formula & space group & case & theory & remark & result \\
\hline
MnO$_3$Zn & R-3, No. 148 & temperature: 300 & Boltzmann equation in r2SCAN+U & without scattering by spins & average lattice thermal conductivity at room temperature (r2SCAN+U) 10.9 W/(m·K); lattice thermal conductivity along the least conductive direction at room temperature (BTE, r2SCAN+U) 7.92 W/(m·K); r2SCAN+U Boltzmann-transport phonon thermal conductivity anisotropy factor (highest/lowest direction) at room temperature 1.56 \\
Pb$_4$S$_7$ & C2, No. 5 & temperature: 300, bands: hse06, carriers: holes, doping: 19 & strained cells' levels (r2SCAN, without spin-orbit coupling) & - & deformation potential E$_{def}$ of the valence band 2.8 eV \\
CuGa$_2$Li$_4$ & R-3m, No. 166 & (01-12) surface plane & DFT-r2SCAN & - & surface energy γ 0.84 J/m2 \\
V4P3S & Pmm2 & - & DFT-r2SCAN & - & bulk modulus B$_0$ 115 GPa \\
Cu$_3$K$_2$Se$_3$ & P4/nmm, No. 129 & - & r2SCAN+rVV10 & - & density 4.90 g cm⁻³; signed distance to the hull of all other phases (positive above) 57 meV atom⁻¹; atomisation energy per atom 3.46 eV/atom; density of states at the Fermi energy 0.49 per eV per atom \\
AsSb & Pnma, No. 62 & - & r2SCAN+rVV10 & - & modulus of rigidity 19 GPa; modulus of elasticity 47 GPa \\
Li4IrGa2 & R-3m & - & r2SCAN, at 300 K with vibrations & - & equilibrium volume at room temperature (r2SCAN + phonons) 15.03 Å3/atom \\
PSi & P-62c, No. 190 & - & TASK & - & calculated min. direct gap minus E$_g$ (TASK mGGA) 0.17 eV \\
Ag$_3$Cu$_3$P$_2$S$_8$ & P1, No. 1 & - & strained cells' levels (r2SCAN, without spin-orbit coupling) & - & deformation potential E$_{def}$ of the valence band 2.1 eV \\
Cl$_3$GeINa$_2$ & Imm2, No. 44 & - & r2SCAN+rVV10 & - & E$_{form}$ -1.44 eV/atom \\
BaGa$_2$Ge$_{15}$In$_6$Sr$_3$ & R3, No. 146 & (12-32) surface plane & DFT-r2SCAN & may be polar & surface energy γ 0.70 J/m2 \\
Br$_2$F$_8$LiMo$_2$NaO$_2$ & P-1, No. 2 & - & G0W0 with the Bethe-Salpeter equation (from r2SCAN) & - & energy of the lowest-lying direct excitonic state at the G₀W₀+BSE level 1.46 eV \\
Li2ZnAl2(CN2)5 & C222 & (111) surface & DFT-r2SCAN & perhaps lowered by a distortion & surface energy γ 0.80 J/m2 \\
MgMoN$_4$W & P2/m, No. 10 & - & DFT-HSE06 & - & calculated E$_g$ (direct) 2.25 eV \\
NiTi$_2$ & Fd-3m, No. 227 & (1 0 0) surface plane & DFT-r2SCAN & - & surface energy γ 2.19 J/m2 \\
PdS$_2$Zr & P3m1, No. 156 & - & r2SCAN+rVV10 & - & cell volume per atom 19.3 Å3/atom \\
Al$_2$C$_4$N$_8$NaTl & P2$_1$2$_1$2, No. 18 & - & DFT-r2SCAN & - & magnetic moment per atom 0.00 μ_B/atom \\
Ga$_4$N$_6$Zn$_3$ & Pnnm, No. 58 & - & DFT-HSE06 & - & calculated E$_g$ (direct) 1.76 eV \\
Ga$_2$Li & Cmmm, No. 65 & (1 0 0) surface plane & DFT-r2SCAN & - & surface energy γ 0.51 J/m2 \\
BGeLiS$_4$ & I-4, No. 82 & temperature: 300, grain: 20 & Boltzmann equation in the hybrid HSE06 & - & orientationally averaged κ$_{ph}$ at room temperature from the BTE with HSE06 force constants 12.23 W/(m·K); smallest principal value of the HSE06 BTE lattice thermal conductivity tensor at room temperature 11.29 W/(m·K); anisotropy factor κ$_{lat}$(max)/κ$_{lat}$(min) at room temperature from the BTE with the HSE06 hybrid functional 1.25; average fractional linewidth Γ/ω at room temperature from the HSE06 phonon BTE 1.00 %; κ$_C$/(κ$_P$ + κ$_C$) at room temperature (phonon BTE, HSE06) 1.00 %; average lattice thermal conductivity at room temperature for a grain size of 20 nm (HSE06) 3.2 W/(m·K) \\
Sr3SnS4 & R3m & - & DFT-HSE06 & - & frequency of the highest optical mode at Γ calculated with the HSE06 hybrid functional, neglecting LO–TO splitting 220 cm^-1; HSE06 I$_{IR}$ of the most intense line 1611 km/mol per formula unit; volume-normalized sum of all IR mode intensities calculated with HSE06 15.47 km/mol per Å³; HSE06 intensity of the strongest IR band as a share of the total IR intensity 48 %; HSE06 frequency of the most intense IR mode 187 cm^-1 \\
NdTiSbO6 & P312 & - & r2SCANh & - & ε(0) 19.5 \\
In$_2$MgSe$_4$ & R-3m, No. 166 & - & r2SCAN+rVV10 & - & aa component of the lattice thermal conductivity tensor at room temperature (BTE with r2SCAN force constants) 8.90 W/(m·K); lattice thermal conductivity along the b axis at room temperature (BTE, r2SCAN) 8.90 W/(m·K); lattice thermal conductivity along the c axis at room temperature (BTE, r2SCAN) 1.45 W/(m·K); phonon MFP at 50% of cumulative κ$_L$ at room temperature from the Boltzmann transport equation with r2SCAN 47.8 nm; average lattice thermal conductivity κ$_L$ at room temperature without isotope scattering (Boltzmann transport equation, r2SCAN) 6.52 W/(m·K); relative weight of four-phonon processes in the scattering of heat-conducting phonons at room temperature (r2SCAN Boltzmann transport) 15.0 % \\
HgMg$_{13}$Si$_7$ & R3, No. 146 & - & DFT-r2SCAN & - & modulus of rigidity 49 GPa; modulus of elasticity 114 GPa \\